The reaction O-H* + HfCp(NMe2)3 → O-Hf(C5H5)(NMe2)2* + HNMe2 (HfCp(NMe2)3 = (cyclopentadienyl)tris(dimethylamido)hafnium) at a full inhibitor layer of acetic acid (bound by AcOH + OH* → C2H3O2* + H2O; 6.7 per nm²), less one molecule per cell, on a-HfO2 slab with 6.7 surface OH per nm² (simulation cell cross-section 1.19 nm²) was studied in optB88-vdW//r²SCAN+rVV10 (remark: not checked against measurements; a surface atom is drawn up, over an unknown barrier; from a constrained structure, not a true saddle; one patch of a glass that a learned potential made; the inhibitors move aside, over an unknown barrier; the top may be a constrained point on the way into the layer), where its energy of the transition state with respect to the separated reactants equals 0.99 eV and its ΔETS, inhibited minus uninhibited surface, each at its best site equals 2.72 eV.
Within optB88-vdW//r²SCAN+rVV10, the reaction [C6H5N]H* + HfCp(OMe)3 → [C6H5N]Hf(C5H5)(OMe)2* + MeOH (HfCp(OMe)3 = (cyclopentadienyl)trimethoxohafnium) at a full inhibitor layer of aniline (bound by aniline → C6H6N* + ½ H2; 2.7 per nm²) on bare W(110) (1.48 nm² cell) (remark: not checked against measurements) is found to have an energy of the transition state with respect to the separated reactants of 0.08 eV, a barrier height measured from the adsorbed state of 1.11 eV, a reaction energy from the separated reactants to the adsorbed products of -0.14 eV and a reaction energy between isolated reactants and isolated products of 0.28 eV.
Within r²SCAN+rVV10, the reaction HfCp(NMe2)3 → Hf(NMe2)3* + C5H5* (HfCp(NMe2)3 = (cyclopentadienyl)tris(dimethylamido)hafnium) on Ru(0001) surface covered by a quarter monolayer of oxygen on hcp sites in a (2×2) pattern (simulation cell cross-section 1.01 nm²) (remark: this method missed its lab check on barriers; from a constrained structure, not a true saddle) is found to have an energy of the transition state with respect to the separated reactants of -1.77 eV.
The reaction HfCl4 → HfCl3* + Cl* at a full inhibitor layer of butanal (bound by butanal → C4H7O* + ½ H2; 5.6 per nm²), less one molecule per cell, on clean TiN(100) (simulation cell cross-section 1.78 nm²) was studied in rev-vdW-DF2//r²SCAN+rVV10 (remark: not checked against measurements; from a constrained structure, not a true saddle; other bonds change too; the top may be a constrained point on the way into the layer), where its energy of the transition state with respect to the separated reactants equals 0.37 eV and its ΔETS, inhibited minus uninhibited surface, each at its best site equals 2.04 eV.